Calculated properties

bare TiN(100), reaction AlH3(NMe3) → AlH2(NMe3)* + H* (AlH3(NMe3) = trihydrido(trimethylamine)aluminium), 1.16 nm² cell by r2SCAN+rVV10 (remark: its electronic state is in doubt) => Al–H separation at the saddle point for the bond that breaks 4.00 Å, minimum possible magnitude of the transition state's imaginary frequency 493 cm⁻¹